Calculated properties

When Ni2CuIn4 (R-3m) is calculated with MACE-MPA-0 (machine-learned potential), the compression modulus is 70 GPa. We ran WC on La3Ga4Sn2 (C2/m) (remark: doubtful: it includes the strain energy of another functional's geometry) and found that its formation energy from the elements is -0.72 eV per atom. When Fe3MnNi12 (P4/mmm) is calculated with HISS, the average volume per atom is 11.3 A^3/atom. We ran HSE06 on Cd4SeTe3 (P3m1) and found that its theoretical Eg^dir is 1.199 eV. We ran mBJ on Li2HPSe4 (P1) and found that its theoretical Eg^dir is 2.511 eV. We ran SG4 on Hf8V (I4/mmm) and found that its theoretical band-gap energy is 0.00 eV. We ran HSE06 on Tl4SnSe8 (R3m) (with the lattice vectors of In4SnSe8) and found that its theoretical band-gap energy is 0.00 eV. We ran r²SCAN+SOC on NbAu5 (Cmmm) (+2% biaxial strain in the (001) plane) and found that its N(E) within ~0.2 eV of EF is 0.749 states/eV per atom, its strain energy per atom is 3.192 meV atom⁻¹ and its direction-averaged in-plane stress σip (positive for tension) is 1.550 GPa. We ran HISS on Ti2Ag (Fmmm) and found that its theoretical band-gap energy is 0.00 eV. We ran PBEsol on MnCo2Cu4Pt (Fmm2) (with the lattice vectors of MnCo2Ni4Pt) and found that its magnetic moment is 0.89 μ_B/atom. When C2I4O2Pt2 (C2/c) (ε_biax = +1.6% in the (010) plane) is calculated with rev-vdW-DF2 (remark: doubtful), the CBM effective mass is 2.24 m_0. When WPd2NiGe2 (P-4m2) (under 12 GPa pressure) is calculated with r2SCAN, the unit-cell parameter a is 3.556 Å, the cell length c is 6.666 Å, the calculated density is 11.83 g/cm3, the nearest-neighbor distance averaged over all atoms is 2.447 Å, the shortest center-to-vertex distance in the Ni coordination polyhedron is 2.510 Å and the distance from Ni to its farthest first-shell neighbor is 2.515 Å.